Calculated properties

Within DFT-r2SCAN, As in place of Si at the Σ = 5 (310) symmetric tilt grain boundary (tilt axis [001]) in fluorite CoSi₂ (substituting on the most compressed Si site, one solute atom per 0.89 nm²) (remark: not checked against measurements) is found to have an energy change on moving the solute from a substitutional site in bulk CoSi₂ to the segregation site of 0.10 eV.